{"compound": "tetragonal MoO2", "method": "r2SCAN+U", "O NQCC (absolute value) [MHz]": 0.631, "highest O NQR frequency [MHz]": 0.182}
{"compound": "Sr2TiRuO6", "space_group": "P4/mmm", "method": "DFT (r2SCAN)", "Ti NQCC (absolute value) [MHz]": 2.42, "highest Ti NQR frequency [MHz]": 0.519, "electric field gradient Vzz at Ru [×10²¹ V/m²]": -3.57, "EFG asymmetry (Ru)": 0.00, "Ru NQCC (absolute value) [MHz]": 39.7, "highest Ru NQR frequency [MHz]": 11.9}
{"compound": "Tl3Bi2ScTe6", "space_group": "C2/m", "method": "r2SCAN+rVV10", "Sc NQCC (absolute value) [MHz]": 0.864, "highest Sc NQR frequency [MHz]": 0.174}
{"compound": "Sr3Mn2Cu2Sb4", "space_group": "P-3m1", "method": "r2SCAN+rVV10", "Cu NQCC (absolute value) [MHz]": 42.3, "highest Cu NQR frequency [MHz]": 21.2}